First-principles data

Ir$_{2}$SnPb$_{7}$ (space group Cm) | PET-MAD-S 1.6 (machine-learned potential) | B$_{0}$: 47 GPa
FeCo3Ni4 (space group R3m) | GGA-PBEsol | B$_{0}$: 226 GPa
Ta2Pt2AlIn (space group P-4m2) | GGA-PBEsol | B$_{0}$: 183 GPa
ordered SrCuInSe$_{1.5}$S$_{1.5}$ (space group Cm) | PET-OMat-S (machine-learned potential) | B$_{0}$: 44 GPa
InCu$_{3}$O$_{2}$ (space group Ibam) | GGA-PBEsol | B$_{0}$: 94 GPa
Ti$_{3}$Si$_{4}$C$_{7}$ (space group R3m) | GGA-PBEsol | B$_{0}$: 195 GPa
RbK2Ag3C6 (space group C2/m) | r²SCAN | B$_{0}$: 31 GPa
MgTe (space group Cmc21) | GGA-PBEsol | B$_{0}$: 36 GPa
CsCaMnCl6 (space group C2) | PET-OMat-S (machine-learned potential) | B$_{0}$: 12 GPa
Sb$_{2}$STe$_{2}$ (space group P2/m) | rev-vdW-DF2 | B$_{0}$: 29 GPa
WMo2Ge4Si2 (space group Fmm2) | GGA-PBEsol | B$_{0}$: 196 GPa
barium zirconate (space group I4/mcm) | GGA-PBEsol | B$_{0}$: 157 GPa
Rb$_{2}$CaZn$_{2}$Se$_{2}$S$_{2}$ (space group Cm) | SevenNet-0 (machine-learned potential) | B$_{0}$: 24 GPa
Ta$_{3}$MoAsP$_{3}$ (space group Amm2) | SevenNet-l3i5 (machine-learned potential) | B$_{0}$: 210 GPa
BaCa$_{2}$Zn$_{2}$Ga$_{2}$ (space group R$\bar{3}$m) | PET-MAD-S 1.6 (machine-learned potential) | B$_{0}$: 34 GPa
Ba3Sr2SnS6 (space group C2) | PET-MAD-S 1.6 (machine-learned potential) | B$_{0}$: 43 GPa
Mg$_{6}$Sn$_{5}$Bi (space group Immm) | PET-OMat-S (machine-learned potential) | B$_{0}$: 44 GPa
TiSbP$_{3}$ (space group Pm) | GGA-PBEsol | B$_{0}$: 94 GPa
ordered In$_{0.75}$Ga$_{0.25}$P$_{0.25}$Sb$_{0.75}$ (space group R3m) | MACE-MPA-0 (machine-learned potential) | B$_{0}$: 47 GPa
Ti$_{2}$V$_{10}$CrMo$_{3}$ (space group Pmmm) | GGA-PBEsol | B$_{0}$: 203 GPa
CaCuSn (space group P-62m) | GGA-PBEsol | B$_{0}$: 62 GPa
ordered Mg$_{0.5}$Hg$_{1.5}$OS (space group C2) | r²SCAN | B$_{0}$: 73 GPa
Sr$_{6}$Te$_{5}$Se (space group C2/m) | MACE-MPA-0 (machine-learned potential) | B$_{0}$: 35 GPa
ordered KI$_{0.25}$Cl$_{0.75}$ (space group Pm$\bar{3}$m) | r²SCAN | B$_{0}$: 16 GPa